DFT results

* tetragonal La2MoO6 [I4_1/acd, #142]: r2SCAN meta-GGA shear modulus G 48 GPa, Young's modulus of elasticity 125 GPa
* monoclinic Na2AuSb2 [C2/m, #12]: r2SCAN+rVV10 shear modulus G 17 GPa, Young's modulus of elasticity 45 GPa
* Ba7W4O19 [C2/m]: r2SCAN meta-GGA shear modulus G 51 GPa, Young's modulus of elasticity 129 GPa
* triclinic YMoN2 [P-1, #2]: r2SCAN meta-GGA shear modulus G 133 GPa, Young's modulus of elasticity 327 GPa
* Sc6Ru5Sn [Immm]: r2SCAN meta-GGA shear modulus G 64 GPa, Young's modulus of elasticity 166 GPa
* trigonal CdSb4Se7 [P-3m1, #164]: r2SCAN+D4 shear modulus G 20 GPa, Young's modulus of elasticity 50 GPa
* CaAcIn2 [Fm-3m]: r2SCAN meta-GGA shear modulus G 17 GPa, Young's modulus of elasticity 46 GPa
* orthorhombic AuSi [Cmcm, #63]: r2SCAN meta-GGA shear modulus G 29 GPa, Young's modulus of elasticity 76 GPa